Ba2SeO5 in #107 | HSE06 | magnetization M 0.0 Bohr magnetons per atom
Al3Ca2Si in #191 | r²SCAN | mass density 2.20 g/cm³ | E_compound − E_competing phases 51 meV atom⁻¹ | atomisation energy per atom 3.62 eV/atom | DOS at the Fermi level 0.37 per eV per atom
LaGeS3 in P21/c | DD-r2SCANH with spin-orbit coupling | calculated VBM–CBM gap 3.2 eV
MgTe2O5 in #60 | HSE06 | calculated VBM–CBM gap 3.3 eV
MgHg12Cd11O24 in C2/m, (33-2) surface | r²SCAN | surface energy per unit area 0.4 J m-2
Bi2Pd3Ba in #12, (40-1) surface plane, slab: large | r²SCAN | E_ads(O) from r2SCAN -0.797 eV
Cu2PtSc in #123 | r²SCAN | magnetization M 0.0 Bohr magnetons per atom
CsCd(NO3)Cl2 in P63/mmc | r2SCAN+rVV10 | energy of the next band above the CBM at the same k-point, relative to the CBM 0.09 eV | minimum VB1–VB2 splitting over states near the VBM 0.00 eV | effective hole mass mh* along the direction of smallest mass 25.22 m_e | effective hole mass mh* along the direction of largest mass 29.42 m_e | abs(Ev↑ − Ev↓) 0.00 eV | VB1–VB2 splitting at the VBM 0.00 eV
GaCo5 in #12 | r²SCAN | equilibrium crystal shape (ECS) elongation 1 | flatness of the equilibrium crystal shape 1.02 | average surface energy of the equilibrium crystal shape 2.051 J m-2 | ΔEf (5 nm particle) 0.163 eV/atom | particle sphericity from the Wulff construction 0.94
YAP (AlYO3) | G0W0 from r2SCAN (with r2SCAN's spin-orbit coupling added) | calculated min. direct gap (G0W0, incl. SOC) 8.35 eV | calculated ΔEg (direct minus fundamental, SOC-corrected G0W0) 0.00 eV
In2CdSiAs4 in #121 | G0W0 with spin-orbit coupling | calculated VBM–CBM gap 0.9 eV
Ru16FeCa7O48 in #162 | r²SCAN | formation energy from the elements -1.6 eV/atom
CdSb-type ZnAs, gap: HSE06, wavelength: 589, thickness: 500 | r2SCAN with independent particles and HSE06's gap | variation of the optical absorption onset with polarisation 0.24 eV | absorption coefficient at 589 nm 14.04 per μm | maximum theoretical power conversion efficiency (PCE) of a solar absorber layer 500 nm thick 18.2 % | ion-clamped dielectric constant within the independent-particle approximation (IPA) 14.91
AlPt7Ca2P3 in #119 | r²SCAN | bulk modulus B0 167 GPa
Ti6O in #162, (2-1-11) surface plane | r²SCAN | workfunction 3.9 eV
ordered Hf0.5Zr0.5AuGa in #187, (0001) surface plane | r²SCAN | surface energy per unit area 1.7 J m-2